r2SCAN predicts that Cu3 Ir1 Nb2 (space group P6_3/mmc) has an electronic density of states near the Fermi level (within about 0.4 eV) of 0.848 states/eV per atom.

r2SCAN predicts that C4H10Se (space group P1) (+1.5% (010) biaxial strain, out-of-plane dimension fixed) has a calculated band-gap energy of 4.01 eV.

PET-OMAD-S (machine-learned potential) predicts that V2ZrTiSi4 (space group Pm) has a formation energy from the elements of -0.65 eV atom⁻¹.

RPA@PBEsol gives Al1 Co2 Zr1 (space group P4/mmm) (ordered, space group P4/mmm, 67% unlike pairs) (remark: doubtful: it includes the strain energy of another functional's geometry) a configurational energy (Fm-3m ordering taken as zero) of 122.8 meV per atom.

GW (G0W0 from r²SCAN) gives N3 O3 Y5 (space group Pmm2) a calculated band-gap energy of 3.21 eV.

mBEEF gives Sc2AsSb (space group R-3m) (+0.75% biaxial strain in the (10-10) plane) an electronic density of states near the Fermi level (within about 0.2 eV) of 0.154 states/eV per atom and a Fermi velocity averaged over the Fermi surface of 6.534 10⁵ m/s.

mBEEF predicts that C14H24N2NiO15P4 (space group C2/c) has a largest atomic spin magnetic moment of 1.681 μ_B.

WC predicts that Ir1 Ni7 (space group Fm-3m) has a calculated band-gap energy of 0.00 eV.

SevenNet-0 (machine-learned potential) gives Ge1 Pd1 U1 (space group P-62m) an elastic tensor component C44 of 28.46 GPa, a Poisson's ratio νH in the Hill approximation of 0.428, a longitudinal acoustic velocity (polycrystalline average) of 3.257 km s⁻¹, a shear sound speed (polycrystalline) of 1.158 km s⁻¹ and a θD from the mean sound velocity of 145.2 K.

rev-vdW-DF2 predicts that LiSbS (space group P21/m) has a B0 of 31 GPa.

PET-OMAD-S (machine-learned potential) gives Mo1 Pd1 (space group Pmma) (+4.5% (100) biaxial strain, out-of-plane dimension fixed) an energy difference ΔE with respect to the unstrained lattice of 88.63 meV per atom and a half-trace of the in-plane stress tensor (compression negative) of 18.97 GPa.

HSE06 gives Ba1 Br6 La1 Na1 (space group P3) (biaxially strained by +1% in the (0001) plane) a volume of 31.2 A^3/atom.

LAK predicts that Ni2 Pd1 Ti1 (space group P4/mmm) has an electronic density of states near the Fermi level (within about 0.2 eV) of 0.385 states/eV per atom and a Fermi velocity averaged over the Fermi surface of 2.275 10⁵ m/s.

SevenNet-0 (machine-learned potential) gives Ge1 Hf2 O8 Si1 (space group I-4) a formation energy from the elements of -2.89 eV atom⁻¹.

PBEsol predicts that Pb3Sn2HgS6 (space group C2/m) has a formation energy from the elements of -0.44 eV atom⁻¹.

HSE06 gives Be1 Cd1 Pb2 Se4 (space group P3m1) a volume of 29.9 A^3/atom.

WC gives Ca3 Sr3 Zn2 (space group P2/m) an electronic density of states near the Fermi level (within about 0.4 eV) of 0.878 states/eV per atom.

HSE06 predicts that Cd5 Mg1 Te7 Zn1 (space group R3m) (+2% strain applied along the [11-20] axis) has a calculated lowest direct band-gap energy E_dir of 1.575 eV.

HSE06 gives RbAgSiCl6 (space group P312) (at 1 GPa) a calculated band-gap energy of 4.30 eV.

r2SCAN predicts that Al1 Co2 Ti1 (space group Fm-3m) (in the TiPt2Al lattice) (remark: doubtful) has a ⟨dNN⟩ of 2.703 Å and a mean distance between the cobalt site and the 8 closest atoms of 2.703 Å.

PBEsol gives CoAlGe (space group I-4m2) an electronic density of states near the Fermi level (within about 0.4 eV) of 0.665 states/eV per atom and a configurational energy (P4/nmm ordering taken as zero) of -44.20 meV per atom.

r2SCAN gives Cu3Ti-type Cu3Sn (+2.4% strain along [010], no Poisson relaxation) an electronic density of states near the Fermi level (within about 0.2 eV) of 0.256 states/eV per atom, an energy difference ΔE with respect to the unstrained lattice of 3.492 meV per atom and a uniaxial stress σ (positive in tension) of 3.641 GPa.

HSE06 gives Rb3ScF6 (rubidium hexafluoroscandate) (space group Fm-3m) a volume of 20.3 A^3/atom.

r²SCAN+D3(BJ) predicts that C3H3BrN2S3 (space group P2_1/m) has a lattice parameter a of 7.032 Å, a unit-cell parameter b of 6.810 Å, a length of lattice vector c of 8.288 Å, a density ρ of 2.066 g/cc, a ⟨dNN⟩ of 1.380 Å and a conventional unit cell angle β of 99.98 deg.

PBEsol predicts that Al7 Cu2 Pt5 (space group Cmmm) (-2.4% (001) biaxial strain, out-of-plane dimension fixed) has an electronic density of states near the Fermi level (within about 0.4 eV) of 0.231 states/eV per atom and a half-trace of the in-plane stress tensor (compression negative) of -10.68 GPa.

PBEsol gives Hg2 Se1 Te1 (space group I2_12_12_1) a configurational energy (I-42m ordering taken as zero) of -0.534 meV per atom.

PET-OMAD-S (machine-learned potential) predicts that double perovskite strontium aluminum tantalate has a volume of 11.7 A^3/atom.

r2SCAN predicts that Al4 Cu1 Nb5 (space group P4/mmm) has a density ρ of 6.490 g/cc, a ⟨dNN⟩ of 2.794 Å, a lattice parameter a of 2.809 Å, a length of lattice vector c of 20.62 Å and a mean distance between the niobium site and the 12 closest atoms of 2.846 Å.

r²SCAN+D3(BJ) gives SbAs (antimony arsenide) (space group Pmma) (ordered, space group Pmma, 33% unlike pairs) a density ρ of 6.227 g/cc and a ⟨dNN⟩ of 2.693 Å. In the lab, SbAs (hexagonal, R-3m) shows a density of 6 g/cm³ (298 K).

r²SCAN+SOC predicts that SmSF (space group P4/nmm) (at 4 GPa) has a net magnetic moment μ of 1.66 μB/atom.

r2SCAN predicts that AgAlO2 (space group Pna21) has a longest O bond length in the first coordination shell of 1.763 Å.

MACE-MPA-0+D3(BJ) (machine-learned potential) gives SiH3Br (monobromosilane) (space group Cmc2_1) a frequency of the lowest Γ-point optical mode (negative values denote imaginary frequencies) of 58.53 cm-1.